| Crystal | Symmetry | System | Method | Remark | Result |
|---|---|---|---|---|---|
| tetragonal Pd9NiSn2 | No. 123 | Al_Sn center, 1/4 substitution | HISS | - | electronic density of states near the Fermi level (within about 0.4 eV) 0.376 states/eV per atom; spin polarisation near the Fermi level -17.13 %; maximum local spin moment 1.037 Bohr magnetons |
| tetragonal In2Ga3P5 (100) surface | No. 119 | film thickness 7.9 Å | HSE06 hybrid DFT | - | mean distance to the closest neighbouring atom 2.398 Å; film thickness (nucleus to nucleus) 6.737 Å; shortest interatomic distance 2.327 Å |
| trigonal Hf2SSe3 | No. 156 | Vac_Se^{0} center (site 2 of 3), 24-atom cell, μi = μi(pure element) | SevenNet-l3i5 (machine-learned potential) | doubtful: it includes the strain energy of another functional's geometry | formation energy E_f 3.02 eV |
| Hf2CSi | P63/mmc | - | DFT (PBEsol) | - | bulk modulus B 173 GPa |